Calculations on the (010) surface plane of FeCo6Ga3 in P21/m (film thickness 8.0 Å) with vdW-DF-cx (remark: doubtful: it includes the strain energy of another functional's geometry) yield a surface energy σ of 2.25 J m-2.
Calculations on the (101) surface plane of RhIn2 in I4/mcm (film thickness 4.3 Å) with HSE (remark: doubtful: it includes the strain energy of another functional's geometry) yield a surface energy σ of 0.92 J m-2.
With GGA-PBEsol, we obtain for the (110) surface plane of Ce2Si7 in Cmmm (film thickness 22.8 Å) a surface energy σ of 1.25 J m-2.
Calculations on the (110) surface plane of Y3PdZn2 in P4/mmm (film thickness 5.0 Å) with HSE (remark: doubtful: it includes the strain energy of another functional's geometry) yield a surface energy σ of 1.15 J m-2.
With GGA-PBEsol, we obtain for the (100) surface plane of LaTiAlGe2 in I-4m2 (film thickness 6.1 Å) a surface energy σ of 1.56 J m-2.
With r²SCAN, we obtain for the (100) surface of MoCr3Rh4 in I4/mmm (3.7 Å film) (remark: not the ground state; doubtful: it includes the strain energy of another functional's geometry) a surface energy σ of 2.36 J m-2.
Calculations on the (101) surface plane of Hf5Fe4Pd in P4/mmm (film thickness 12.1 Å) with GGA-PBEsol yield a surface energy σ of 2.75 J m-2.
With GGA-PBEsol, we obtain for the (010) surface plane of Co2AgCu2Al5 in Cm (film thickness 6.0 Å) a surface energy σ of 1.68 J m-2.